Calculated properties

Task: estimate the HSE06+D3 result for Hf3Br2Cl4 (P3m1) (-2.25% biaxial strain in the (0001) plane).
Answer: calculated smallest direct gap 2.064 eV, hole mass (harmonic mean over directions) 0.516 m_e and mean in-plane stress, positive in tension -4.410 GPa

Q: What does Stillinger-Weber (force field) give for Cd3HgSeS3 (Imm2)?
A: The volume is 25.6 Å³/atom.

Task: estimate the HSE06 hybrid DFT result for In2AlGaP2As2 (P2).
Answer: lattice constant a 5.769 Å, lattice constant b 5.772 Å, lattice constant c 5.803 Å, density 4.625 g/cm³ and mean distance to the nearest neighbour 2.456 Å

Task: estimate the r2SCAN meta-GGA result for Bi2Sc2O (P4/mmm) (at 8 GPa).
Answer: volume 20.3 Å³/atom

Task: estimate the PET-OMAD-S+D3(BJ) (machine-learned potential) result for Sc4SeSTe4 (Pm).
Answer: volume 25.1 Å³/atom

Task: estimate the r2SCAN meta-GGA result for NbGe (Immm) (+0.75% uniaxial strain along [100]).
Answer: density of states within about 0.2 eV of the Fermi level 0.266 states/eV per atom, mean Fermi velocity 3.488 10⁵ m/s, energy relative to the unstrained cell 0.415 meV/atom and uniaxial stress, positive in tension 1.160 GPa

Q: What does HSE06 hybrid DFT give for orthorhombic Cu2ZnSiS4 (+1.5% uniaxial strain parallel to [001])?
A: The longest distance from Zn to its first shell of neighbours is 2.384 Å.

Q: What does r2SCAN+rVV10 give for Sb2AgTe4 (P3m1)?
A: The density of states within about 0.2 eV of the Fermi level is 0.450 states/eV per atom.

Q: What does PBEsol+DMFT give for ZrNi2Si (P6_3/mmc)?
A: The largest lasting moment of a d shell in the paramagnet is 0.076 μB, the largest instantaneous moment of a d shell is 1.016 μB and the mass enhancement of the quasiparticles is 1.185.

Q: What does r2SCAN meta-GGA give for AlTaO4 (P1) (lattice parameters set to GaTaO4 values)?
A: The hole mass (harmonic mean over directions) is 2.945 m_e.

Q: What does N12 give for V5Tl (Cmmm)?
A: The density of states within about 0.2 eV of the Fermi level is 0.827 states/eV per atom.

Q: What does MACE-MPA-0 (machine-learned potential) give for Zn7S2Te5 (R3m)?
A: The bulk modulus is 46 GPa.

Q: What does DFT (PBEsol) give for Au4Ni3 (Cm)?
A: The net magnetic moment is 0.11 μB/atom.

Task: estimate the HSE06 hybrid DFT result for Mn2IrO4 (Imma) (Imma ordering, 62% unlike pairs) (remark: not the ground state; doubtful: it includes the strain energy of another functional's geometry).
Answer: energy relative to the Cmmm order 231.2 meV/atom

Task: estimate the PET-OMAD-S (machine-learned potential) result for Cs2AgRhCl6 (Fm-3m) (remark: without LO-TO splitting).
Answer: highest zone-center phonon frequency 300 cm-1

Task: estimate the PET-MAD-S 1.6 (machine-learned potential) result for Ta2TiBi (Cmcm).
Answer: volume 19.7 Å³/atom

Q: What does MACE-MPA-0 (machine-learned potential) give for Ta3Cr4 (I4/mmm)?
A: The bulk modulus is 234 GPa.

Task: estimate the MACE-MPA-0 (machine-learned potential) result for VCu3 (P4/mmm).
Answer: formation energy 0.07 eV/atom

Task: estimate the PBEsol+DMFT result for Fe2P2O7 (P21/c).
Answer: largest lasting moment of a d shell in the paramagnet 3.868 μB and largest instantaneous moment of a d shell 3.885 μB

Task: estimate the TASK result for TaF3Br (C2/m) (remark: doubtful).
Answer: hole mass (harmonic mean over directions) 2.236 m_e

Q: What does r2SCAN meta-GGA give for AuBiTe (C2/c)?
A: The formation energy is -0.14 eV/atom.

Q: What does MACE-MPA-0 (machine-learned potential) give for CaTiP2O8 (C2/m)?
A: The volume is 12.8 Å³/atom.

Task: estimate the DFT (PBEsol) result for InAl3P4 (Amm2) ((100) biaxial strain, ε_∥ = +2%, ε_⊥ = 0).
Answer: calculated smallest direct gap 1.332 eV

Q: What does PET-OMat-S (machine-learned potential) give for HfCuSn (P-62m)?
A: The shear modulus (Hill average) is 49.45 GPa, the Young's modulus (Hill average) is 129.1 GPa, the energy relative to the P63mc structure is 47.42 meV/atom, the Poisson's ratio (Hill average) is 0.305, the longitudinal speed of sound in a polycrystal is 4.067 km/s and the transverse speed of sound in a polycrystal is 2.154 km/s.